{"formula": "a free-standing (100) film of 6 cation layers cut from β (C2/m) Ga2O3", "case": "indexed on a 12.2 × 3.0 × 5.8 Å cell, 2×1 cell, bare, doped with 1 Sc for Ga per 35 Å² cell, dopants in the outermost cation layer", "xc": "one-shot HSE06 on r²SCAN+rVV10 orbitals and geometries", "remark": "not checked against measurements", "solution energy (taking up bixbyite Sc2O3 and giving off β-Ga2O3) [eV per Sc]": 0.073}
{"formula": "O_i defect in amorphous In-Ga-Zn oxide, cation ratio In:Ga:Zn = 3:2:1", "case": "at a site where it rests at charge 0 as a peroxide ion, with O bonded to Ga at 1.89 Å, Ga at 2.06 Å, and O bonded to Ga at 2.08 Å, In at 2.15 Å, In at 2.34 Å, Fermi level at the conduction band minimum, against ½O2", "xc": "HSE06 (relaxed in HSE06)", "remark": "a learned potential made the glass; not checked against measurements, and a related check on crystals missed; one site in one model", "formation energy (charge -1) [eV]": 0.39, "formation energy (charge -2) [eV]": -0.95}
{"formula": "product complex of the gas-phase abstraction Mo((CH3)3CN)2Cl2 + SiH3 → Mo((CH3)3CN)2Cl + SiH3Cl", "case": "doublet state", "xc": "ωB97X-D3(BJ)", "Mo-Cl distance (bond that the reaction breaks) [Å]": 2.61, "Mo-Cl Mayer bond order (bond that the reaction breaks)": 0.34, "Si-Cl distance (bond that the reaction forms) [Å]": 2.12, "Si-Cl Mayer bond order (bond that the reaction forms)": 0.90}
{"formula": "bare Cu(111)", "case": "one impact of a neutral 25 eV F atom, incident along the normal, aimed at a point 0.1 Å from the highest Cu atom, on a line that passes 0.10 Å from Cu at the top and 1.36 Å from Cu 2.1 Å below the top, slab at 0 K", "xc": "r²SCAN molecular dynamics", "remark": "the pseudopotentials make the closest collision's repulsion too low; one trajectory, not a mean", "kinetic energy of the atoms that stay (at the run's end, after 611 fs) [eV]": 3.13, "gain in potential energy (at the run's end, after 611 fs) [eV]": 3.66, "energy carried off by the damping that stands for the surrounding solid (at the run's end, after 611 fs) [eV]": 12.20}
{"formula": "MoN", "sg": "Pnma", "case": "interstitial Sn (Sn_i) diffusion, axes b < c < a", "xc": "r²SCAN", "Bader charge of Sn (in the lowest state) [e]": 1.50, "magnetic moment of Sn (in the lowest state) [μB]": 0, "relaxation volume (in the lowest state) [Å³]": 29.7, "shortest Sn-N distance (in the lowest state) [Å]": 2.20, "shortest Sn-Mo distance (in the lowest state) [Å]": 2.76}
{"formula": "Ir", "sg": "Fm-3m", "case": "Y diffusion by exchange with a vacancy, on the Ir sublattice, in a pair with one Ir vacancy", "xc": "RPBE on r²SCAN geometries", "remark": "not checked against measurements", "migration barrier (in all three dimensions) [eV]": 2.30, "top of the highest hop in which the guest moves (above the lowest guest-vacancy pair) [eV]": 0.81, "solute-vacancy binding energy (positive if they attract) [eV]": 0.41}
{"formula": "rutile MgF2", "sg": "P42/mnm", "case": "interstitial Ar, in the growth that favours it most, with chemical potentials relative to the elements of 0 eV for Ar", "xc": "r²SCAN with HSE06 band edges", "remark": "a lower state may be missing; not checked against measurements", "formation energy with Fermi level at valence band top (charge 0) [eV]": 4.92, "formation energy with Fermi level in mid gap [eV]": 4.92}
{"formula": "Al/Au(100) (single adatom)", "xc": "GGA-PBEsol", "remark": "the same calculation in r2SCAN+rVV10 missed its lab check on metal adatoms", "adsorption energy from the free atom (negative if bound) [eV]": -4.581}
{"formula": "α-cristobalite SiO2(101) with a single-silanol density of 4.9 nm⁻²", "case": "band of the umbrella of CH3 bonded to Si (3 modes per cell) at the reacting site before the step O-SiMe3* + AlMe3 → O-AlMe2* + SiMe4 (earlier: SiMe3(NMe2) binds at O-H and loses NMe2 as HNMe2), computational cell 1.6 nm² in area", "xc": "rev-vdW-DF2", "remark": "not checked against measurements", "infrared intensity (per cell, field normal to the surface) [km/mol]": 17}
{"formula": "amorphous In-Zn oxide (In:Zn = 1:1)", "case": "O atom (bonded to 2 In and 2 Zn; 3.52 Å from the defect) at interstitial H (charge -1; as H on metal; nearest metals Zn at 1.7 Å, In at 1.9 Å, Zn at 2.9 Å, Zn at 3.3 Å and Zn at 3.4 Å)", "xc": "r²SCAN", "remark": "not checked against measurements; a learned potential made the glass; usually not the lowest form at this charge; includes a lasting rearrangement of the glass; without the cell's charged background, about 0.2 eV higher per unit of positive charge; with the core hole its sign may differ", "initial-state O 1s binding-energy shift (relative to its element's mean in the defect-free film) [eV]": 0.14, "initial-state O 1s binding-energy shift (relative to the same atom without the defect) [eV]": 0.10}
{"formula": "4H-SiC", "sg": "P63mc", "case": "B_C-Cl_C, 4H polytype, charge +1, spin 1/2, on the hexagonal site of C and the quasi-cubic site of C, about Cs symmetry, nucleus: Cl with 4 Si at 2.24 to 2.49 Å, part of the defect, 2.49 Å from the atom with the most spin", "xc": "r²SCAN on HSE06 geometries", "remark": "the isotropic part lacks core polarization; in a test radical the isotropic part was over 25% off the all-electron value", "isotropic ³⁵Cl hyperfine coupling a [MHz]": 48.0, "axial ³⁵Cl hyperfine coupling b (A∥ = a + 2b) [MHz]": 1.33}
{"formula": "c-In2O3", "case": "C_O-W_In, charge state +3, at the In site coordinated by 6 O at 2.13–2.23 Å", "xc": "r²SCAN", "remark": "such values missed their lab check, which had only other elements", "initial-state In 3d binding-energy shift from the perfect crystal (one atom 3.1 Å from the defect's centre, the 3rd highest in value of 3 sorts there) [eV]": 0.79, "initial-state In 3d binding-energy shift from the perfect crystal (one atom 3.1 Å from the defect's centre, the 2nd highest in value of 3 sorts there) [eV]": 0.95, "initial-state In 3d binding-energy shift from the perfect crystal (one atom 3.1 Å from the defect's centre, the highest in value of 3 sorts there) [eV]": 1.34, "initial-state In 3d binding-energy shift from the perfect crystal (one atom 3.8 Å from the defect's centre, the lower in value of 2 sorts there) [eV]": 1.22, "initial-state In 3d binding-energy shift from the perfect crystal (one atom 3.8 Å from the defect's centre, the higher in value of 2 sorts there) [eV]": 1.30, "initial-state In 3d binding-energy shift from the perfect crystal (one atom 4.1 Å from the defect's centre) [eV]": 1.28}
{"formula": "the reaction SiH2I2* → SiHI2* + H* on Si-terminated TaSi2(10-12) precovered with 15.7 F per nm²", "case": "1.53 nm² cell", "xc": "optB88-vdW//rev-vdW-DF2", "remark": "the same calculation in rev-vdW-DF2 missed its lab check on clean surfaces' barriers; the layer has a lower arrangement that the search missed; the surface itself rearranges; the layer rearranges into a lower form than its reference; the search may have missed a lower arrangement of the layer; may include a further rebuilding of the surface; it binds differently on the clean surface; the clean surface's value is doubtful", "energy of the transition state less that on the clean surface, both relative to the gas [eV]": 1.45}
{"formula": "transition state 3 for the F⁻-mediated scission of the Y–O bond in YF2(H2O)–OY(OH)2(H2O) (model cluster for Y2O3) in water", "case": "3 further explicit waters, etchant at 1 mol/L, a path on which the metal first binds the new group; at this point: Y-O breaks", "xc": "B3LYP-D4/C-PCM", "magnitude of the imaginary frequency [cm-1]": 73}
{"formula": "clean Rh(111)", "case": "ordered monolayer of the amine C4H11N (R-NH2 → RNH2*, R = butyl), 5.36 molecules/nm², 1 per cell", "xc": "optB88-vdW on rev-vdW-DF2 geometries", "remark": "not checked against measurements; noisy by about 0.05 eV", "work function of the uncoated surface [eV]": 5.46}
{"formula": "diamond cubic Si", "sg": "Fd-3m", "case": "Au_Si-Bi_Si, total magnetic moment 3 μB for q = +1 and 2 μB for q = 0, metastable configuration at q = 0", "xc": "HISS", "remark": "the spin is unsure; such values missed their lab check", "relaxation energy (charge +1, from the geometry of charge 0) [eV]": 0.10, "Huang Rhys factor (charge +1, from the geometry of charge 0)": 4.4, "effective phonon energy (charge +1, along the +1/0 configuration coordinate) [meV]": 23, "relaxation energy (charge 0, from the geometry of charge +1) [eV]": 0.10, "Huang Rhys factor (charge 0, from the geometry of charge +1)": 4.4, "effective phonon energy (charge 0, along the +1/0 configuration coordinate) [meV]": 23}
{"formula": "monoclinic HfO2", "sg": "P21/c", "case": "Rh on Hf's site, charge +2, spin 3/2, about C1 symmetry, nucleus: O with 1 Rh at 1.85 Å and 2 Hf at 2.25 to 2.45 Å, 1.85 Å from the atom with the most spin", "xc": "r²SCAN on HSE06 geometries", "remark": "a lower, rearranged state exists; in a test radical the isotropic part was over 25% off the all-electron value", "isotropic ¹⁷O hyperfine coupling a [MHz]": -20.3, "axial ¹⁷O hyperfine coupling b (A∥ = a + 2b) [MHz]": 12.4}
{"formula": "clean Ta(110)", "case": "ordered monolayer of C6H6O (R-OH → RO* + ½ H2, R = phenyl), 4.35 molecules/nm², 2 per cell", "xc": "optB88-vdW on rev-vdW-DF2 geometries", "remark": "not checked against measurements; noisy by about 0.05 eV", "work function of the uncoated surface [eV]": 4.98}
{"formula": "ZrSi2", "sg": "Cmcm", "case": "interstitial Ar (Ar_i) diffusion, equilibrium configuration Ar replacing Si (host Si ejected), highest transition state on the [100] path, 3 Zr and 8 Si nearest neighbours, Si sublattice displaced off ideal sites", "xc": "r²SCAN", "remark": "rough, from a coarse k-mesh", "relaxation volume [Å³]": 29.0}
{"formula": "gas-phase ligand exchange Hf(N(CH3)2)3Cp + AlCl3 → Hf(N(CH3)2)3Cl + AlCpCl2", "xc": "PW6B95-D3(BJ)//ωB97X-D3(BJ)", "remark": "not checked against measurements", "reaction enthalpy at 298 K [kJ/mol]": 11.6}
{"formula": "adsorbate-free rutile-type SnO2(110)", "case": "ordered monolayer of the amine C8H19N (R-NH2 → RNH2*, R = octyl)", "xc": "optB88-vdW on rev-vdW-DF2 geometries", "remark": "not checked against measurements; sensitive to the slab's thickness; a small difference, which magnifies errors", "reaction energy per added molecule (on going from 2.33 to 3.11 per nm², negative if favourable) [eV]": -2.1}
{"formula": "ScAl", "sg": "Pm-3m", "case": "free-standing (110) nanofilm (thickness 1.43 nm), 6-layer slab at 300 K, current in the [1-10] direction", "xc": "PBEsol on rescaled r²SCAN geometries", "remark": "not checked against measurements", "ballistic conductance per width [G₀/nm]": 6.55, "ballistic conductance per cross-sectional area [×10¹⁵ S/m²]": 0.357, "ratio to the bulk's ballistic conductance per area": 0.937, "ratio to the bulk's conductivity (at the same constant relaxation time)": 0.735}
{"formula": "antipolar Pbca-HfO2 with 6.25% of the host cations replaced by yttrium and 1.56% of the oxygen sites left vacant to compensate", "case": "epitaxially strained to the (001) plane of the polar phase at +1% biaxial strain, in its own lowest-energy orientation, single Hf30Y2O63 SQS", "xc": "LDA", "remark": "not checked against measurements", "calculated band gap (counting any defect levels) [eV]": 3.85}
{"formula": "Ir adatom on Si-terminated IrSi(011) (axes b < a < c) at an Si precoverage of 15.3 nm⁻²", "case": "slab area 1.57 × 10⁻¹⁴ cm² per cell", "xc": "rev-vdW-DF2", "remark": "the surface itself rearranges; an adsorbed state may be short-lived; the layer is metastable", "net Bader charge on the adsorbate [e]": -1.60, "work function change on adsorption [eV]": 0.07, "highest harmonic wavenumber of the adsorbate [cm-1]": 160}